DFT results

Si2GeSn (R3m) was studied in r2SCAN, where its formation energy from the elements equals 0.12 eV atom⁻¹.

Within PW91, TiMoCN (R3m, no. 160) is found to have an electronic density of states near the Fermi level (within about 0.2 eV) of 0.392 states/eV per atom and an average Fermi velocity of 5.168 10⁵ m/s.